Computed values

* O segregated at the Σ9 (221)[1-10] symmetric tilt grain boundary in bcc Mo, 1 solute atom per 0.89 nm²: RPBE (remark: only its sign in r2SCAN was checked against measurements) Rice-Wang change in the work of separation per solute atom (negative if embrittling) (solute left where the cleavage finds it) -1.17 eV
* Co at the Cu(111)/Ti(0001) coincidence interface, 1 solute per 0.66 nm², 4:3 surface unit cell match, twist angle 30°, Ti strain -0.6% and -0.6%: DFT (r2SCAN) (remark: this method missed its lab check; an idealized interface, with no sites tried inside the Ti; the conductor would break within itself first) Rice-Wang change in the work of separation per solute atom (negative if embrittling) (solute on the Ti fracture surface) 0.38 eV, change in the work of separation per area (solute on the Ti fracture surface) 0.09 J/m²
* W substituting for Ni at the (110) twin boundary in MnP-type NiSi, one solute atom per 0.68 nm²: DFT (PBEsol) (remark: not checked against measurements; the fracture surfaces are metastable) Rice-Wang change in the work of separation per solute atom (negative if embrittling) (solute at its most stable site on either fracture surface) 0.01 eV
* Co at the coincidence interface of Mo(110) with O-terminated α-quartz SiO2(0001), one solute atom per 1.19 nm², matched at 17:6 surface cells, rotated by 4.7°, SiO2 strained by -0.9% and -4.3%: RPBE (remark: the same calculation in r2SCAN missed its lab check; an idealized interface, with no sites tried inside the SiO2; the partner has distorted; the conductor would break within itself first; the fracture surfaces are metastable; the bare oxygen-rich face may have a lower form) Rice-Wang change in the work of separation per solute atom (negative if embrittling) (solute on the Mo fracture surface) -1.04 eV
* Mo→Ni substitution (Mo in place of Ni) at the Σ3 (111)[1-10] symmetric tilt GB in CsCl-structure NiAl, 1 solute atom per 0.57 nm²: DFT (PBEsol) (remark: not checked against measurements) Rice-Wang change in the work of separation per solute atom (negative if embrittling) (solute at its most stable site on either fracture surface) 0.00 eV
* As substituting for Si at the (103)[010] symmetric tilt grain boundary in C11b WSi2, one solute atom per 1.00 nm²: DFT (r2SCAN) (remark: not checked against measurements) Rice-Wang change in the work of separation per solute atom (negative if embrittling) (solute left where the cleavage finds it) -1.14 eV, change in the work of separation per area (solute left where the cleavage finds it) -0.18 J/m², free-surface segregation energy from a substitutional site in bulk WSi2 (negative if bound) (solute left where the cleavage finds it) -1.45 eV
* S at the coincidence interface of Rh(111) with N-terminated WC-type TaN(0001), one solute atom per 1.00 nm², matched at 16:13 surface cells, rotated by 13.9°, TaN strained by 1.5% and 1.5%: DFT (r2SCAN) (remark: this method missed its lab check; an idealized interface, with no sites tried inside the TaN; the fracture surfaces are metastable; the host has moments that may be an artifact) Rice-Wang change in the work of separation per solute atom (negative if embrittling) (solute on the Rh fracture surface) -2.21 eV, change in the work of separation per area (solute on the Rh fracture surface) -0.35 J/m²
* Zn at the Σ5 symmetric tilt grain boundary on the (310) plane with [001] tilt axis in fcc Cu, 1 solute atom per 0.81 nm²: RPBE (remark: only its sign in r2SCAN was checked against measurements) Rice-Wang change in the work of separation per solute atom (negative if embrittling) (solute left where the cleavage finds it) -0.04 eV
* interstitial O at the coincidence interface of Pnma NiSi(010) with Ta-terminated WC-type TaN(0001), areal solute density 1/1.42 nm⁻², commensurate 5:19 surface cells, θ = 7.4°, ε(TaN) = 3.5%, -3%: RPBE (remark: the same calculation in r2SCAN missed its lab check; an idealized interface, with no sites tried inside the TaN; the conductor would break within itself first) Rice-Wang change in the work of separation per solute atom (negative if embrittling) (solute on the TaN fracture surface) -2.46 eV
* S at the coincidence interface of Cu(111) with Ta-terminated trigonal Ta2N(0001), one solute atom per 0.72 nm², matched at 13:9 surface cells, rotated by 13.9°, Ta2N strained by -1.2% and -1.2%: DFT (r2SCAN) (remark: this method missed its lab check; an idealized interface, with no sites tried inside the Ta2N; the conductor would break within itself first) Rice-Wang change in the work of separation per solute atom (negative if embrittling) (solute on the Cu fracture surface) -1.35 eV, change in the work of separation per area (solute on the Cu fracture surface) -0.30 J/m²
* Ti→Ir substitution (Ti in place of Ir) at the Σ3 (111)[1-10] symmetric tilt GB in CsCl-structure IrAl, 1 solute atom per 0.62 nm²: DFT (PBEsol) (remark: not checked against measurements; the fracture surfaces are metastable) Rice-Wang change in the work of separation per solute atom (negative if embrittling) (solute at its most stable site on either fracture surface) -1.33 eV
* S substituting for Si at the metastable form of the coincidence interface of C54 TiSi2(001) with N-terminated TiN(111), one solute atom per 1.38 nm², matched at 7:19 surface cells, rotated by 4.2°, TiN strained by -3.1% and -3.6%, with a the shortest axis and c the longest: DFT (r2SCAN) (remark: this method missed its lab check; an idealized interface, with no sites tried inside the TiN; the clean interface may be only metastable; the host has moments that may be an artifact; the conductor would break within itself first; the fracture surfaces are metastable) Rice-Wang change in the work of separation per solute atom (negative if embrittling) (solute on the TiSi2 fracture surface) -2.24 eV, change in the work of separation per area (solute on the TiSi2 fracture surface) -0.26 J/m²
* N in an interstitial site at the Si-terminated CoSi<sub>2</sub>(111)–Ti(0001) coincidence boundary, 1 solute per 0.86 nm², 7:12 surface unit cell match, twist angle 10.9°, Ti strain -2.2% and -2.2%: DFT (PBEsol) (remark: the same calculation in r2SCAN missed its lab check; an idealized interface, with no sites tried inside the Ti; the partner has distorted; the fracture surfaces are metastable; the interface was relaxed in a higher electronic state; the conductor would break within itself first) Rice-Wang change in the work of separation per solute atom (negative if embrittling) (solute on the CoSi2 fracture surface) 4.47 eV
* Co at the coincidence interface of Rh(111) with Si-terminated 3C-SiC(111), one solute atom per 0.75 nm², matched at 4:3 surface cells, rotated by 30°, SiC strained by 0.7% and 0.7%: RPBE (remark: the same calculation in r2SCAN missed its lab check; an idealized interface, with no sites tried inside the SiC; the conductor would break within itself first) Rice-Wang change in the work of separation per solute atom (negative if embrittling) (solute on the Rh fracture surface) -0.20 eV
* substitutional Si on the Ru sublattice at the Σ7 (321)/[-111] STGB in CsCl-type RuAl, 1 solute atom per 1.00 nm²: DFT (PBEsol) (remark: not checked against measurements) Rice-Wang change in the work of separation per solute atom (negative if embrittling) (solute at its most stable site on either fracture surface) -1.68 eV
* Sb substituting for Si at the coincidence interface of B20 CoSi(001) with Ti-terminated TiN(111), areal solute density 1/1.15 nm⁻², commensurate 6:15 surface cells, θ = 0°, ε(TiN) = 1.5%, -2.4%: RPBE (remark: the same calculation in r2SCAN missed its lab check; an idealized interface, with no sites tried inside the TiN; the interface was relaxed in a higher electronic state; the conductor would break within itself first) Rice-Wang change in the work of separation per solute atom (negative if embrittling) (solute on the TiN fracture surface) -1.06 eV
* Si substituting for Ni at the coincidence interface of NiAl(110) with Si-terminated 3C-SiC(111), one solute atom per 1.16 nm², matched at 10:14 surface cells, rotated by 10.9°, SiC strained by 1.4% and -0.6%: DFT (PBEsol) (remark: the same calculation in r2SCAN missed its lab check; an idealized interface, with no sites tried inside the SiC; includes a transfer of charge that parted faces wouldn't have) Rice-Wang change in the work of separation per solute atom (negative if embrittling) (solute on the SiC fracture surface) -1.02 eV
* P substituting for W at the coincidence interface of tetragonal WSi2(110) with Si-terminated 3C-SiC(111), one solute atom per 0.71 nm², matched at 4:9 surface cells, rotated by 0.2°, SiC strained by -1.7% and -2.5%: DFT (r2SCAN) (remark: this method missed its lab check; an idealized interface, with no sites tried inside the SiC) Rice-Wang change in the work of separation per solute atom (negative if embrittling) (solute on the WSi2 fracture surface) -1.45 eV, change in the work of separation per area (solute on the WSi2 fracture surface) -0.33 J/m²
* Ti at the Cu/β-Si<sub>3</sub>N<sub>4</sub> coincidence phase boundary, (111) plane of Cu against (0001) plane of β-Si<sub>3</sub>N<sub>4</sub>, areal solute density 1/0.50 nm⁻², commensurate 9:1 surface cells, θ = 0°, ε(Si<sub>3</sub>N<sub>4</sub>) = -0.3%, -0.3%: DFT (PBEsol) (remark: the same calculation in r2SCAN missed its lab check; an idealized interface, with no sites tried inside the Si3N4; the conductor would break within itself first; the fracture surfaces are metastable) Rice-Wang change in the work of separation per solute atom (negative if embrittling) (solute on the Cu fracture surface) 0.66 eV
* B substituting for Si at the Σ3 (112)[1-10] symmetric tilt grain boundary in fluorite CoSi2, one solute atom per 1.04 nm²: DFT (PBEsol) (remark: not checked against measurements; the fracture surfaces are metastable) Rice-Wang change in the work of separation per solute atom (negative if embrittling) (solute left where the cleavage finds it) -0.05 eV
* Σ5 (310)[001] symmetric tilt CSL boundary in L1₂ Al<sub>3</sub>Sc with Sc substituted by P, 1 solute atom per 1.06 nm²: DFT (r2SCAN) (remark: not checked against measurements) Rice-Wang change in the work of separation per solute atom (negative if embrittling) (solute left where the cleavage finds it) -0.30 eV, change in the work of separation per area (solute left where the cleavage finds it) -0.05 J/m², free-surface segregation energy from a substitutional site in bulk Al3Sc (negative if bound) (solute left where the cleavage finds it) -1.89 eV
* Ir(111)/Ru(0001) (coherent interface, interfacial solute: H), 1 solute per 0.77 nm², 1:1 surface unit cell match, twist angle 0°, Ru strain 0.5% and 0.5%: RPBE (remark: the same calculation in r2SCAN missed its lab check; an idealized interface, with no sites tried inside the Ru; the conductor would break within itself first) Rice-Wang change in the work of separation per solute atom (negative if embrittling) (solute on the Ru fracture surface) -1.26 eV
* Cl at the coincidence interface of Rh(111) with bcc Ta(110), one solute atom per 0.75 nm², matched at 6:5 surface cells, rotated by 19.5°, Ta strained by -0.4% and -2.4%: DFT (r2SCAN) (remark: this method missed its lab check; an idealized interface, with no sites tried inside the Ta; the host has moments that may be an artifact; the conductor would break within itself first) Rice-Wang change in the work of separation per solute atom (negative if embrittling) (solute on the Ta fracture surface) -5.38 eV, change in the work of separation per area (solute on the Ta fracture surface) -1.15 J/m²
* Al substituting for Si at the Σ11 (113)[1-10] symmetric tilt grain boundary in fluorite NiSi2, one solute atom per 0.72 nm²: DFT (r2SCAN) (remark: not checked against measurements) Rice-Wang change in the work of separation per solute atom (negative if embrittling) (solute at its most stable site on either fracture surface) 0.42 eV, change in the work of separation per area (solute at its most stable site on either fracture surface) 0.09 J/m², free-surface segregation energy from a substitutional site in bulk NiSi2 (negative if bound) (solute at its most stable site on either fracture surface) 0.55 eV